* orthorhombic OSY (110) [Cmce], 10.2 Å film: HISS+SOC computed smallest direct gap 3.377 eV
* monoclinic O4RuY (001) [P21/c], 7.2 Å film: DFT-r2SCAN work function 4.7 eV
* monoclinic AlAuS2 (010) [P2/c], 3.5 Å film: r2SCAN+rVV10 ionization energy 5.5 eV
* monoclinic BiHf2NaO6 [C2/m], neutral Na-on-Hf antisite, 30-atom cell: DFT-HSE06 (remark: doubtful) net spin moment of the cell 0.000 μB, largest spin moment on one atom 0.000 μB
* tetragonal SbSc4Te3 (100) [I4/mmm], 14.5 Å film: DFT (LDA) density of states within about 0.2 eV of the Fermi level 0.659 states/eV per atom
* MgRu2B2 [P4/mbm]: DFT-r2SCAN lattice constant a 6.074 Å, lattice constant c 2.869 Å
* hexagonal F27SSr8Zn6 [P-6]: vdW-DF-cx largest spin moment on one atom 0.761 μB
* rhombohedral HInK [R-3m], Na on the K site, 1 in 8: DFT-HSE06 computed gap between filled and empty levels 0.000 eV
* Al2Hf3, (100) slab, about 11 Å thick, with In for the outermost Al: DFT-HSE06 computed band gap 0.0 eV
* tetragonal AlNi7 (100) [I4/mmm], 3.5 Å film: DFT-r2SCAN surface energy 2.5 J/m2
* trigonal Ir2Sn2Zn (10-11) [P-3m1], 12.4 Å film: DFT-PBEsol work function 4.6 eV
* tetragonal AgIn3Ti4 [I4/mmm]: DFT-HSE06 density of states within about 0.4 eV of the Fermi level 0.698 states/eV per atom
* tetragonal Hf4Rh3Zn (100) [I4/mmm], 9.2 Å film: DFT-HSE06 density of states within about 0.2 eV of the Fermi level 0.437 states/eV per atom
* rhombohedral La2Sc3 [R-3m], Lu on the Sc site (next to 3 La and 9 Sc), 1 in 21: PET-OMAD-S (machine-learned potential) substitution energy -0.3 eV
* MnP-type nickel germanide (001), 11.5 Å film: optB86b-vdW work function 4.6 eV
* monoclinic B3Nb2Zr2 [C2/m]: DFT-r2SCAN bulk modulus 164 GPa
* ZrTi4VN6 [P1], neutral N vacancy (next to 3 Ti, 2 V and 1 Zr), 36-atom cell: DFT-r2SCAN density of states within about 0.4 eV of the Fermi level 0.438 states/eV per atom
* PtNiAl2 [I-4m2], neutral Al-on-Pt antisite, 36-atom cell, from the pure elements: DFT-PBEsol formation energy 1.7 eV
* cubic N2Si [Pa-3], vanadium on the Si site, 1 in 16: DFT-HSE06 (remark: doubtful: it includes the strain energy of another functional's geometry) substitution energy 2.0 eV
* cubic double perovskite strontium aluminum tantalate, Hg on the Al site, 1 in 4: DFT-HSE06 computed gap between filled and empty levels 0.000 eV
* orthorhombic CaO6PbTi2 [Amm2], neutral missing Ti atom, 30-atom cell, from the pure elements: DFT-HSE06 formation energy 14.2 eV
* tetragonal rubidium hexachlorotellurate (Rb2TeCl6) [I4/m], (101) surface plane, 17.7 Å film: mBEEF ionization energy 6.6 eV
* orthorhombic GeTa2 [Pnma]: DFT-r2SCAN density of states within about 0.4 eV of the Fermi level 0.358 states/eV per atom
* rhombohedral Hg4MgTe5 [R3m]: HISS computed smallest direct gap 0.549 eV